Simulation summary

formula & symmetry & functional & band center of the strongest IR absorption [cm^-1] & intensity of the strongest IR band [km/mol] & total infrared absorption intensity [km/mol] & maximum polar-mode LO frequency ω$_{LO}$ [cm^-1] \\
\hline
Bi$_3$SbTe$_6$ & R$\bar{3}$m & r²SCAN+rVV10 and r²SCAN & 70 & 3069 & 5649 & 150 \\
Cu2P7 & C2/m & DFT-r2SCAN & 288 & 41.8 & 266 & 495 \\
Hf3ZrO8 & P-1 & DFT-r2SCAN & 314 & 2660 & 13091 & 804 \\
MgZnNiF6 & P-31c & r²SCAN+U and HSE06 & 403 & 853 & 2160 & 569 \\
K3Nb3O6(BO3)2 & P31m & DFT-r2SCAN & 1228 & 6673 & 36959 & 1408 \\
Y$_2$CoTiO$_6$ & P2$_1$/c & r²SCAN+U and HSE06 & 361 & 1456 & 11092 & 716 \\
TlHgCl$_3$ & Pnma & r²SCAN+rVV10 and r²SCAN & 69 & 189 & 715 & 285 \\
Ba$_3$MoN$_4$ & Pbca & DFT-r2SCAN & 704 & 1317 & 8095 & 861 \\
BiAlTeO$_6$ & P$\bar{3}$1c & DFT-r2SCAN & 529 & 2530 & 8752 & 756 \\
CoMn$_2$SiO$_4$ & Cm & r²SCAN+U and HSE06 & 875 & 921 & 5148 & 951 \\
MgCdS2 & Pna21 & DFT-r2SCAN & 324 & 194 & 1308 & 397 \\
sodium manganese silicate (Na$_2$MnSiO$_4$) & Pc & r²SCAN+U and HSE06 & 880 & 747 & 3886 & 983 \\
Fe$_2$Se$_3$S & Pm & DFT-r2SCAN & 342 & 685 & 2621 & 395 \\
Ge(SO$_3$)$_2$ & P2$_1$/c & DFT-r2SCAN & 832 & 1989 & 7009 & 1011 \\
Bi$_2$GeS$_4$ & Pnma & r²SCAN+rVV10 and r²SCAN & 123 & 1987 & 5961 & 315 \\
Tm$_6$UO$_{12}$ & R$\bar{3}$ & DFT-r2SCAN & 348 & 4877 & 15756 & 675 \\